Simulation summary

Task: estimate the optB88-vdW//rev-vdW-DF2 result for CH2CHCH2* + O* → CH2CCH2* + OH* on Mo(111) (remark: not checked against measurements).
Answer: reaction energy at infinite separation of the adsorbed species 0.54 eV